According to r²SCAN, Sc at the Σ11 (113)[1-10] symmetric tilt grain boundary in fcc Cu (one solute atom per 0.85 nm²) (remark: only its sign was checked against measurements) has a Rice-Wang change in work of separation per solute atom, solute at its most stable site on either fracture surface (negative if embrittling) of -0.23 eV and a solute-induced change in work of separation, with the solute at its most stable site on either fracture surface of -0.04 J/m².
At the r²SCAN level, RuAl (CsCl prototype), Σ5 (310)[001] symmetric tilt GB, Mo on Al site (A = 0.84 nm² per solute) (remark: not checked against measurements) shows a Rice-Wang change in work of separation per solute atom, solute at its most stable site on either fracture surface (negative if embrittling) of -0.19 eV, a solute-induced change in work of separation, with the solute at its most stable site on either fracture surface of -0.04 J/m² and a free surface segregation energy E$_{seg}$ (bulk RuAl substitutional reference, solute in its lowest-energy site on either fracture surface, exothermic negative) of 0.23 eV.
At the r²SCAN level, Au at the Cu(111)/Ru(0001) coincidence interface (solute coverage 1 atom per 0.72 nm², 13:12 coincidence cell, 16.1° rotation, Ru strained -2.7% and -2.7%) (remark: this method missed its lab check; an idealized interface, with no sites tried inside the Ru; the conductor would break within itself first) shows a Rice-Wang embrittlement energy per solute atom, signed negative for embrittlers and positive for cohesion enhancers, solute ending up on the Cu fracture surface of -0.62 eV and a change in ideal work of separation per area, solute remaining on the Cu surface of -0.14 J/m².
According to RPBE, In at the Cu(111)/TaN(0001) coincidence interface with Ta-terminated WC-type TaN (0.66 nm² of interface per solute atom, surface cell ratio 4:3, relative rotation 30°, residual TaN strain -0.6% / -0.6%) (remark: the same calculation in r2SCAN missed its lab check; an idealized interface, with no sites tried inside the TaN; the conductor would break within itself first) has a Rice-Wang embrittlement energy per solute atom, signed negative for embrittlers and positive for cohesion enhancers, solute ending up on the Cu fracture surface of -0.85 eV.
According to r²SCAN, Ru at the Σ5 (210)[001] symmetric tilt grain boundary in fcc Rh (one solute atom per 0.81 nm²) (remark: only its sign was checked against measurements; the host has moments that may be an artifact) has a change in Griffith work of interfacial separation per solute atom (Rice-Wang, negative if embrittling), solute kept at the site where cleavage finds it of 0.28 eV and a ΔW$_{sep}$ (solute at its as-cleaved surface site) of 0.06 J/m².
According to r²SCAN, P-for-Si substitution at the (113) twin interface in TiSi$_{2}$ with the C54 structure (one solute atom per 0.72 nm², Miller indices for the setting with short a, intermediate b and long c) (remark: not checked against measurements; the fracture surfaces are metastable) has a change in Griffith work of interfacial separation per solute atom (Rice-Wang, negative if embrittling), solute kept at the site where cleavage finds it of -0.45 eV, a ΔW$_{sep}$ (solute at its as-cleaved surface site) of -0.10 J/m² and an energy to transfer the solute from a substitutional site in bulk TiSi$_{2}$ to the free-surface site where cleavage leaves it of -0.65 eV.
At the RPBE level, As_Si at the (114)[1$\bar{1}$0] symmetric tilt grain boundary in C11b MoSi$_{2}$ (A = 0.81 nm² per solute) (remark: not checked against measurements; the fracture surfaces are metastable) shows a change in Griffith work of interfacial separation per solute atom (Rice-Wang, negative if embrittling), solute kept at the site where cleavage finds it of -0.44 eV.
According to GGA-PBEsol, S at the Σ7 (21-30)[0001] symmetric tilt grain boundary in hcp Ru (one solute atom per 0.61 nm²) (remark: only its sign in r2SCAN was checked against measurements; the host has moments that may be an artifact) has a change in Griffith work of interfacial separation per solute atom (Rice-Wang, negative if embrittling), solute kept at the site where cleavage finds it of -2.28 eV.
At the GGA-PBEsol level, Re at the Σ17 (530)/[001] STGB of body-centered cubic Mo (A = 0.87 nm² per solute) (remark: only its sign in r2SCAN was checked against measurements) shows a change in Griffith work of interfacial separation per solute atom (Rice-Wang, negative if embrittling), solute kept at the site where cleavage finds it of 0.48 eV.
At the GGA-PBEsol level, interstitial O at the (211) twin grain boundary in C11b WSi$_{2}$ (A = 0.85 nm² per solute) (remark: not checked against measurements) shows a Rice-Wang change in work of separation per solute atom, solute at its most stable site on either fracture surface (negative if embrittling) of -3.27 eV.
According to r²SCAN, S substituting for Ni at the coincidence interface of NiAl(110) with Si-terminated 3C-SiC(111) (one solute atom per 1.16 nm², matched at 10:14 surface cells, rotated by 10.9°, SiC strained by 1.4% and -0.6%) (remark: this method missed its lab check; an idealized interface, with no sites tried inside the SiC; includes a transfer of charge that parted faces wouldn't have) has a free-surface minus interface segregation energy per solute atom (Rice-Wang, negative = embrittling), with the solute on the SiC fracture surface of -1.67 eV and an areal change in work of separation caused by the solute (negative if embrittling), solute on the SiC fracture surface of -0.23 J/m².
At the RPBE level, interfacial Al in the Rh(111)/SiO$_{2}$(0001) coincidence interface (crystalline SiO$_{2}$, α-quartz structure, O-terminated) (0.81 nm² of interface per solute atom, surface cell ratio 13:4, relative rotation 13.9°, residual SiO$_{2}$ strain -1.5% / -1.5%) (remark: the same calculation in r2SCAN missed its lab check; an idealized interface, with no sites tried inside the SiO2; a lower, rearranged form isn't counted; the fracture surfaces are metastable; the bare oxygen-rich face may have a lower form) shows a Rice-Wang embrittlement energy per solute atom, signed negative for embrittlers and positive for cohesion enhancers, solute ending up on the Rh fracture surface of 1.23 eV.
At the GGA-PBEsol level, Bi at the Σ7 (321)[-111] symmetric tilt grain boundary in fcc Al (one solute atom per 1.19 nm²) (remark: only its sign in r2SCAN was checked against measurements) shows a Rice-Wang change in work of separation per solute atom, solute at its most stable site on either fracture surface (negative if embrittling) of -0.94 eV.
According to RPBE, Ru substituting for Ni at the Σ3 (112)[1-10] symmetric tilt grain boundary in CsCl-type NiAl (one solute atom per 0.80 nm²) (remark: not checked against measurements) has a Rice-Wang change in work of separation per solute atom, solute at its most stable site on either fracture surface (negative if embrittling) of 0.04 eV.
At the r2SCAN+rVV10 level, H at the coincidence interface of Ir(111) with two sheets of graphene (one solute atom per 0.83 nm², matched at 13:16 surface cells, rotated by 13.9°, graphene strained by -0.5% and -0.5%) (remark: the same calculation in r2SCAN missed its lab check; an idealized interface, with no sites tried inside the graphene) shows a Rice–Wang ΔW$_{sep}$ per solute atom (solute on the graphene fracture surface, < 0 if embrittling) of 1.93 eV and a change in the work of separation per area (solute on the graphene fracture surface) of 0.37 J/m².
At the r²SCAN level, Cu at the Ir/TiN coincidence phase boundary with (111) planes facing each other and Ti-terminated TiN (1.02 nm² of interface per solute atom, surface cell ratio 16:13, relative rotation 13.9°, residual TiN strain 0.8% / 0.8%) (remark: this method missed its lab check; an idealized interface, with no sites tried inside the TiN; the conductor would break within itself first) shows a Rice-Wang embrittlement energy per solute atom, signed negative for embrittlers and positive for cohesion enhancers, solute ending up on the Ir fracture surface of -0.17 eV and a change in ideal work of separation per area, solute remaining on the Ir surface of -0.03 J/m².
According to r²SCAN, substitutional Al on the Co sublattice at the Σ5 (310)/[001] STGB in fluorite CoSi$_{2}$ (A = 0.89 nm² per solute) (remark: not checked against measurements; the host has moments that may be an artifact; the fracture surfaces are metastable) has a change in Griffith work of interfacial separation per solute atom (Rice-Wang, negative if embrittling), solute kept at the site where cleavage finds it of -0.55 eV, a ΔW$_{sep}$ (solute at its as-cleaved surface site) of -0.10 J/m² and an energy to transfer the solute from a substitutional site in bulk CoSi$_{2}$ to the free-surface site where cleavage leaves it of -2.79 eV.
According to GGA-PBEsol, the Σ3 [1$\bar{1}$0](112) symmetric tilt grain boundary in RhAl of CsCl type, doped with B on an interstitial site (A = 0.87 nm² per solute) (remark: not checked against measurements) has a Rice-Wang change in work of separation per solute atom, solute at its most stable site on either fracture surface (negative if embrittling) of -1.56 eV.
According to RPBE, Sb substituting for Si at the coincidence interface of tetragonal WSi2(110) with Ti-terminated TiN(111) (one solute atom per 0.71 nm², matched at 4:9 surface cells, rotated by 0.2°, TiN strained by 1.2% and 0.4%) (remark: the same calculation in r2SCAN missed its lab check; an idealized interface, with no sites tried inside the TiN; the conductor would break within itself first) has a free-surface minus interface segregation energy per solute atom (Rice-Wang, negative = embrittling), with the solute on the WSi$_{2}$ fracture surface of -2.27 eV.
At the GGA-PBEsol level, P on the Al site at the (101)[010] symmetric tilt grain boundary in θ-CuAl$_{2}$ (A = 0.92 nm² per solute) (remark: not checked against measurements; a lower structure of the clean boundary exists) shows a change in Griffith work of interfacial separation per solute atom (Rice-Wang, negative if embrittling), solute kept at the site where cleavage finds it of -0.32 eV.
According to r²SCAN, substitutional Cl on the Ni sublattice at the Σ5 (210)/[001] STGB in fluorite NiSi$_{2}$ (A = 1.30 nm² per solute) (remark: not checked against measurements; a lower, rearranged form isn't counted; the cut leaves faces that lie above the crystal's plain ones) has a Rice-Wang change in work of separation per solute atom, solute at its most stable site on either fracture surface (negative if embrittling) of -3.22 eV, a solute-induced change in work of separation, with the solute at its most stable site on either fracture surface of -0.40 J/m² and a free surface segregation energy E$_{seg}$ (bulk NiSi$_{2}$ substitutional reference, solute in its lowest-energy site on either fracture surface, exothermic negative) of -6.79 eV.
At the RPBE level, F at the Mo(110)/TaN(0001) coincidence interface with N-terminated WC-type TaN (1.05 nm² of interface per solute atom, surface cell ratio 15:14, relative rotation 0.4°, residual TaN strain 1.4% / -0.7%) (remark: the same calculation in r2SCAN missed its lab check; an idealized interface, with no sites tried inside the TaN; the fracture surfaces are metastable) shows a free-surface minus interface segregation energy per solute atom (Rice-Wang, negative = embrittling), with the solute on the TaN fracture surface of -4.91 eV.
At the r²SCAN level, silicon on Ru sites in the RuAl(110) / N-terminated TiN(111) coincidence interface (1.64 nm² of interface per solute atom, surface cell ratio 13:21, relative rotation 11.3°, residual TiN strain 1.7% / -1.2%) (remark: this method missed its lab check; an idealized interface, with no sites tried inside the TiN; the host has moments that may be an artifact; may not be fully relaxed) shows a free-surface minus interface segregation energy per solute atom (Rice-Wang, negative = embrittling), with the solute on the RuAl fracture surface of -0.15 eV and an areal change in work of separation caused by the solute (negative if embrittling), solute on the RuAl fracture surface of -0.01 J/m².
According to rev-vdW-DF2, O at the coincidence interface of Cu(111) with two sheets of graphene (one solute atom per 0.66 nm², matched at 12:13 surface cells, rotated by 16.1°, graphene strained by -1.5% and -1.5%) (remark: the same calculation in r2SCAN missed its lab check; an idealized interface, with no sites tried inside the graphene) has a Rice-Wang embrittlement energy per solute atom, signed negative for embrittlers and positive for cohesion enhancers, solute ending up on the Cu fracture surface of -0.14 eV.
According to r²SCAN, Sn at the Cu(111)/N-terminated wurtzite AlN(000$\bar{1}$) coincidence interface (0.72 nm² of interface per solute atom, surface cell ratio 13:9, relative rotation 13.9°, residual AlN strain -2.2% / -2.2%) (remark: this method missed its lab check; an idealized interface, with no sites tried inside the AlN; the fracture surfaces are metastable; the conductor would break within itself first) has a Rice-Wang embrittlement energy per solute atom, signed negative for embrittlers and positive for cohesion enhancers, solute ending up on the Cu fracture surface of -1.08 eV and a change in ideal work of separation per area, solute remaining on the Cu surface of -0.24 J/m².
At the RPBE level, interstitial B at the metastable form of the coincidence interface of Al-terminated θ-CuAl2(001) with N-terminated WC-type TaN(0001) (one solute atom per 1.08 nm², matched at 3:15 surface cells, rotated by 15°, TaN strained by 0.1% and -3.7%) (remark: the same calculation in r2SCAN missed its lab check; an idealized interface, with no sites tried inside the TaN; the clean interface may be only metastable; a lower structure may exist; the fracture surfaces are metastable; the conductor would break within itself first) shows a free-surface minus interface segregation energy per solute atom (Rice-Wang, negative = embrittling), with the solute on the CuAl$_{2}$ fracture surface of -0.18 eV.
At the GGA-PBEsol level, carbon at the coincidence interface joining Ir(111) to bcc Ta(110) (solute coverage 1 atom per 0.77 nm², 6:5 coincidence cell, 19.5° rotation, Ta strained 0.8% and -1.3%) (remark: the same calculation in r2SCAN missed its lab check; an idealized interface, with no sites tried inside the Ta; the conductor would break within itself first) shows a Rice-Wang embrittlement energy per solute atom, signed negative for embrittlers and positive for cohesion enhancers, solute ending up on the Ir fracture surface of 0.36 eV.
At the RPBE level, Th at the coincidence interface of Ir(111) with β-Si3N4(0001) (one solute atom per 1.60 nm², matched at 25:3 surface cells, rotated by 30°, Si3N4 strained by 3.2% and 3.2%) (remark: the same calculation in r2SCAN missed its lab check; an idealized interface, with no sites tried inside the Si3N4) shows a Rice-Wang embrittlement energy per solute atom, signed negative for embrittlers and positive for cohesion enhancers, solute ending up on the Ir fracture surface of 1.05 eV.
According to RPBE+D4, interstitial F at the coincidence interface of Al-terminated θ-CuAl2(001) with two sheets of graphene (one solute atom per 1.08 nm², matched at 3:20 surface cells, rotated by 15°, graphene strained by 3.5% and -0.4%) (remark: the same calculation in r2SCAN missed its lab check; an idealized interface, with no sites tried inside the graphene) has a Rice–Wang ΔW$_{sep}$ per solute atom (solute on the graphene fracture surface, < 0 if embrittling) of 3.26 eV.
At the r²SCAN level, P at the coincidence interface of Rh(111) with Si-terminated 3C-SiC(111) (one solute atom per 0.75 nm², matched at 4:3 surface cells, rotated by 30°, SiC strained by 0.7% and 0.7%) (remark: this method missed its lab check; an idealized interface, with no sites tried inside the SiC; the conductor would break within itself first) shows a Rice-Wang embrittlement energy per solute atom, signed negative for embrittlers and positive for cohesion enhancers, solute ending up on the Rh fracture surface of -1.16 eV and a change in ideal work of separation per area, solute remaining on the Rh surface of -0.25 J/m².
According to RPBE, Si at the Rh(111)/TaN(0001) coincidence interface with N-terminated WC-type TaN (1.00 nm² of interface per solute atom, surface cell ratio 16:13, relative rotation 13.9°, residual TaN strain 1.5% / 1.5%) (remark: the same calculation in r2SCAN missed its lab check; an idealized interface, with no sites tried inside the TaN; the fracture surfaces are metastable) has a free-surface minus interface segregation energy per solute atom (Rice-Wang, negative = embrittling), with the solute on the TaN fracture surface of 0.41 eV.
According to r²SCAN, Cu in place of Sc at the Σ = 3 (112) symmetric tilt grain boundary (tilt axis [1$\bar{1}$0]) in L1_2 Al$_{3}$Sc (A = 1.64 nm² per solute) (remark: not checked against measurements; the host has moments that may be an artifact; the cut leaves faces that lie above the crystal's plain ones) has a Rice-Wang change in work of separation per solute atom, solute at its most stable site on either fracture surface (negative if embrittling) of -0.92 eV, a solute-induced change in work of separation, with the solute at its most stable site on either fracture surface of -0.09 J/m² and a free surface segregation energy E$_{seg}$ (bulk Al$_{3}$Sc substitutional reference, solute in its lowest-energy site on either fracture surface, exothermic negative) of -2.41 eV.